DFT results

Task: estimate the DFT (PBEsol) result for Pd6BBi2 (Fm-3m).
Answer: density of states within about 0.2 eV of the Fermi energy 0.536 states/eV per atom, VRH shear modulus G 19.71 GPa, Hill-averaged Young's modulus 56.58 GPa, elastic stiffness constant C$_{11}$ 177.0 GPa, elastic stiffness constant C$_{12}$ 130.0 GPa and elastic stiffness constant C$_{44}$ 17.54 GPa